When Ti₂LaNaO₆ in #65 is calculated with a fit to the RPA's screening (on r2SCAN's bands), the inverse range of the dielectric screening is 1.40 Å⁻¹.
We ran r2SCAN on H₈Si₉C₄O₁₅F₆ in #1 and found that its magnetic moment per atom is 0.00 μB/atom.
When NbHfO₄ in #2 is calculated with r2SCAN, the computed energy band gap is 0.00 eV.
We ran HSE06 on LaLu3Pa4O16 in P-4m2 and found that its computed energy band gap is 4.38 eV.
We ran r2SCAN on the (10-17) surface of LiCr4N5 in R-3m and found that its surface energy γ is 1.52 J m-2.
When V₂Al₃AgO₁₀ in #166 is calculated with r2SCAN+rVV10, the shear modulus G is 43 GPa and the modulus of elasticity is 112 GPa.
When Li2HfWO6 in R3 is calculated with r2SCAN+U, the ΔEf is -2.79 eV per atom.
We ran r2SCAN on IrMg₂Sr in #63 and found that its ΔEf is -0.32 eV per atom.
We ran r2SCAN+rVV10 on AlCuTe₂ in #26 and found that its density is 5.31 g cm⁻³, its decomposition energy (negative if stable) is 11 meV atom⁻¹ and its atomisation energy per atom is 3.61 eV per atom. Experimentally, AlCuTe2 (chalcopyrite, I-42d) has a density of 5.5 g/cm³.
When ordered In₀.₅Al₀.₅Sb in #26 is calculated with HSE06, the computed energy band gap is 1.16 eV.
We ran r2SCAN on Mg₁₇Y₉ in #65 (remark: the magnetic order is undecided) and found that its max. atomic moment is 0.28 Bohr magnetons, its net magnetization is 0.03 T, its magnitude of the spin polarization at the Fermi level is 6 % and its energy advantage of parallel spin alignment over the best alternative arrangement is -1 meV per magnetic atom.
When a neutral vacant O site (VO) in Ti₂MnO₆ in #58 is calculated with r2SCAN, the vacancy-induced change in total magnetic moment is 2 Bohr magnetons.
We ran r2SCAN on the (111) face of Si₂AsH₄ in #70 (remark: may be polar) and found that its surface energy γ is 0.24 J m-2.
When the (112̄0) face of GaScTeO₆ in #150 is calculated with band alignment in G0W0 (on r2SCAN's bands) (remark: from the mean of two faces 0.5 eV apart), the E_vac − E_VBM at the G0W0 level is 9.11 eV and the E_vac − E_CBM (G0W0, most stable face) is 3.36 eV.
When NaInTe2 in I4/mcm is calculated with HSE06, the computed energy band gap is 1.34 eV.
When HfNa₂Te₃ in #15 is calculated with r2SCAN+rVV10, the shear modulus G is 20 GPa and the modulus of elasticity is 51 GPa.
When Nb₅Si₂N₈ in #187 is calculated with r2SCAN, the ΔEf is -1.24 eV per atom.
When Ta2SiB2 in Pmmn is calculated with r2SCAN, the density is 11.94 g cm⁻³, the atomisation energy per atom is 7.28 eV per atom and the N(EF) is 0.181 per eV per atom.
We ran r2SCAN on Al₄La₃SrO₁₂ in #166 and found that its ΔEf is -3.43 eV per atom.
We ran r2SCAN on the (112̄0) face of WTaSi₄ in #181 and found that its surface energy γ is 2.19 J m-2.
We ran HSE06 on Cu₂Si₂O₅ in #37 and found that its ΔEf is -2.07 eV per atom.
When Sr3Cd2As2Se2 in R-3m is calculated with HSE06, the computed energy band gap is 1.58 eV.
We ran r2SCAN+rVV10 on CaAs2 in P21/m and found that its density is 4.63 g cm⁻³, its decomposition energy (negative if stable) is 12 meV atom⁻¹, its atomisation energy per atom is 3.66 eV per atom and its N(EF) is 0.01 per eV per atom.
We ran r2SCAN on Pt₂FeCr in #139 and found that its bulk modulus is 195 GPa.